Task: estimate the DD-RSH-CAM with spin-orbit coupling result for AgZnGaS3 in Cm.
Answer: calculated Eg^dir − Eg (DD-RSH-CAM) 0.06 eV

Task: estimate the DD-RSH-CAM with spin-orbit coupling result for ordered chalcopyrite zinc tin diphosphide.
Answer: calculated Eg^dir − Eg (DD-RSH-CAM) 0.00 eV